Calculated properties

ωB97X-D3(BJ) run on gas-phase silylation TaCp(CO)4 + SiH4 → Ta(SiH3)(CO)4 + CpH (remark: an atom bridges the metal and another atom in the product) finished: Ta-Si distance (new bond in the first product) = 2.41 Å, Ta-Si Mayer bond order (new bond in the first product) = 1.00, Hirshfeld charge on the Ta in the first product = 0.18 e